According to r2SCAN, Ca<sub>2</sub>La<sub>2</sub>MgTi<sub>3</sub>O<sub>12</sub> (P1) has a calculated E<sub>g</sub> of 2.7 eV.